First-principles data

ZrMo2 in P63/mmc | DFT-r2SCAN | average atomic basin volume of zirconium from Bader analysis 14.9 Å³ | average atomic basin volume of molybdenum from Bader analysis 20.0 Å³
CaNb4O8 in Cm | DFT-r2SCAN | average atomic basin volume of calcium from Bader analysis 11.5 Å³ | average atomic basin volume of niobium from Bader analysis 11.9 Å³ | average atomic basin volume of oxygen from Bader analysis 12.6 Å³
Al4NiY in Pmma | DFT-r2SCAN | average atomic basin volume of yttrium from Bader analysis 16.5 Å³ | average atomic basin volume of nickel from Bader analysis 28.9 Å³ | average atomic basin volume of aluminum from Bader analysis 14.2 Å³
Sn5Pt4 in P63/mmc | DFT-r2SCAN | average atomic basin volume of platinum from Bader analysis 23.0 Å³ | average atomic basin volume of tin from Bader analysis 19.5 Å³
BaAsN in P-6m2 | r2SCAN+rVV10 | average atomic basin volume of barium from Bader analysis 28.0 Å³ | average atomic basin volume of arsenic from Bader analysis 37.2 Å³ | average atomic basin volume of nitrogen from Bader analysis 12.8 Å³
Ba2MnS3F2 in Pnma | DFT-r2SCAN | average atomic basin volume of barium from Bader analysis 24.4 Å³ | average atomic basin volume of manganese from Bader analysis 11.2 Å³ | average atomic basin volume of sulfur from Bader analysis 30.6 Å³ | average atomic basin volume of fluorine from Bader analysis 14.9 Å³
Hf4CuGa3 in Pmm2 | DFT-r2SCAN | average atomic basin volume of hafnium from Bader analysis 16.0 Å³ | average atomic basin volume of copper from Bader analysis 19.2 Å³ | average atomic basin volume of gallium from Bader analysis 20.7 Å³
Cd2SeS in P-4m2 | r2SCAN+rVV10 | average atomic basin volume of cadmium from Bader analysis 21.3 Å³ | average atomic basin volume of selenium from Bader analysis 34.0 Å³ | average atomic basin volume of sulfur from Bader analysis 30.0 Å³